Simulation summary

Q: What does r²SCAN+SOC give for Sr₂Zn₂Sb₂O [P6₃/mmc] (remark: The undoped crystal's own electrons and holes change the coefficient by 10 μV/K or more up to 10¹⁸ per cm³ at 900 K, and the second set's often at heavier doping and lower temperature too. Those values hang on the gap, and on giving electrons and holes the same relaxation time. r2SCAN usually makes a gap too narrow. HSE06 gives these bands a gap of 0.94 eV)?
A: The undoped electrical conductivity over relaxation time along the c axis at 600 K is 0.0014 ×10¹⁸ per Ω m s.

Task: estimate the r²SCAN+SOC result for ZnTe [P63mc].
Answer: undoped electrical conductivity over relaxation time along the c axis at 900 K 0.00015 ×10¹⁸ per Ω m s

Q: What does r²SCAN+SOC give for BaMgAsF [P4/nmm]?
A: The a-axis electrical conductivity per relaxation time σ/τ of the undoped material at 900 K is 7.9e-05 ×10¹⁸ per Ω m s and the undoped electrical conductivity over relaxation time along the c axis at 900 K is 2.4e-05 ×10¹⁸ per Ω m s.

Task: estimate the r²SCAN+SOC result for Ca₂MgSb₂ [Cmc2₁] (remark: The undoped crystal's own electrons and holes change the coefficient by 10 μV/K or more up to 10¹⁸ per cm³ at 900 K, and the second set's often at heavier doping and lower temperature too. Those values hang on the gap, and on giving electrons and holes the same relaxation time. r2SCAN usually makes a gap too narrow. HSE06 gives these bands a gap of 0.85 eV).
Answer: undoped electrical conductivity over relaxation time at 300 K 1.6e-06 ×10¹⁸ per Ω m s

Task: estimate the HSE06+SOC result for ordered W₀.₇₅Mo₀.₂₅S₂ [P6̄m2].
Answer: undoped electrical conductivity over relaxation time along the c axis at 600 K 2.4e-06 ×10¹⁸ per Ω m s

Task: estimate the HSE06+SOC result for Ba₂Mg₂Sb₃ [C2/m].
Answer: undoped electrical conductivity over relaxation time at 300 K 7e-06 ×10¹⁸ per Ω m s

Task: estimate the r²SCAN+SOC result for BaSn2O3 [C2/c].
Answer: undoped electrical conductivity over relaxation time at 600 K 2.6e-05 ×10¹⁸ per Ω m s

Task: estimate the r²SCAN+SOC result for Ag₃SnP₇ [P2₁/m] (remark: The undoped crystal's own electrons and holes change the coefficient by 10 μV/K or more up to 10¹⁸ per cm³ at 600 K and up to 10¹⁹ at 900 K, and the second set's often at heavier doping and lower temperature too. Those values hang on the gap, and on giving electrons and holes the same relaxation time. r2SCAN usually makes a gap too narrow. HSE06 gives these bands a gap of 1.09 eV).
Answer: undoped electrical conductivity over relaxation time at 300 K 3e-06 ×10¹⁸ per Ω m s

Q: What does r²SCAN+SOC give for La₃CuSnS₇ [P6₃]?
A: The a-axis electrical conductivity per relaxation time σ/τ of the undoped material at 900 K is 1.2e-05 ×10¹⁸ per Ω m s and the undoped electrical conductivity over relaxation time along the c axis at 900 K is 3.3e-05 ×10¹⁸ per Ω m s.

Task: estimate the HSE06+SOC result for Ba₃BN₃ [P4/mmm].
Answer: undoped electrical conductivity over relaxation time at 600 K 1.6e-05 ×10¹⁸ per Ω m s

Q: What does r²SCAN+SOC give for wurtz-kesterite Li₂ZnSnSe₄?
A: The undoped electrical conductivity over relaxation time at 900 K is 2.3e-05 ×10¹⁸ per Ω m s.

Task: estimate the r²SCAN+SOC result for BiCuP₂Se₆ [R3̄] (remark: The undoped crystal's own electrons and holes change the coefficient by 10 μV/K or more up to 10¹⁸ per cm³ at 900 K, and the second set's often at heavier doping and lower temperature too. Those values hang on the gap, and on giving electrons and holes the same relaxation time. r2SCAN usually makes a gap too narrow).
Answer: a-axis electrical conductivity per relaxation time σ/τ of the undoped material at 600 K 8.6e-05 ×10¹⁸ per Ω m s and undoped electrical conductivity over relaxation time along the c axis at 600 K 2e-05 ×10¹⁸ per Ω m s

Task: estimate the r²SCAN+SOC result for HfTe5 [Cmcm] (remark: The undoped crystal's own electrons and holes change the coefficient by 10 μV/K or more up to 10¹⁹ per cm³ at 300 K, up to 10²⁰ at 600 K and up to 10²⁰ at 900 K, and the second set's often at heavier doping and lower temperature too. Those values, of which some even have their sign reversed, hang on the overlap, and on giving electrons and holes the same relaxation time. r2SCAN can close a real gap. HSE06 gives these bands a gap of 0.06 eV).
Answer: a-axis electrical conductivity per relaxation time σ/τ of the undoped material at 300 K 5.0 ×10¹⁸ per Ω m s, a-axis electrical conductivity per relaxation time σ/τ of the undoped material at 600 K 18 ×10¹⁸ per Ω m s, a-axis electrical conductivity per relaxation time σ/τ of the undoped material at 900 K 38 ×10¹⁸ per Ω m s, undoped electrical conductivity over relaxation time along the b axis at 600 K 0.22 ×10¹⁸ per Ω m s and undoped electrical conductivity over relaxation time along the b axis at 900 K 0.44 ×10¹⁸ per Ω m s

Task: estimate the HSE06+SOC result for TaMnFeGe [F4̄3m].
Answer: undoped electrical conductivity over relaxation time at 600 K 4.4e-05 ×10¹⁸ per Ω m s and undoped electrical conductivity over relaxation time at 900 K 0.0044 ×10¹⁸ per Ω m s

Task: estimate the HSE06+SOC result for cadmium oxide [P6₃mc].
Answer: undoped electrical conductivity over relaxation time at 600 K 0.00032 ×10¹⁸ per Ω m s and undoped electrical conductivity over relaxation time at 900 K 0.016 ×10¹⁸ per Ω m s

Task: estimate the r²SCAN+SOC result for InSb₃S₆ [P2₁/m] (remark: The undoped crystal's own electrons and holes change the coefficient by 10 μV/K or more up to 10¹⁸ per cm³ at 900 K, and the second set's often at heavier doping and lower temperature too. Those values hang on the gap, and on giving electrons and holes the same relaxation time. r2SCAN usually makes a gap too narrow. HSE06 gives these bands a gap of 1.73 eV).
Answer: undoped electrical conductivity over relaxation time at 600 K 3.7e-05 ×10¹⁸ per Ω m s